Computed values

(-111)-oriented monoclinic HfO2 after surface hydroxylation (2.3 × 10¹⁴ terminal and 2.3 × 10¹⁴ bridging OH groups/cm²), surface Hf atom (bonded to 6 O, and to N of the adsorbate; 1.8 Å below the adsorbate-free surface's top heavy atom) beside intact adsorbed N2H4, coverage 0.76 per nm² / r²SCAN on r²SCAN+rVV10 geometries / ground-state partial charge on Hf from Bader analysis 2.65 e / Bader atomic charge q(Hf) in the core-hole final state, hole charge counted 2.78 e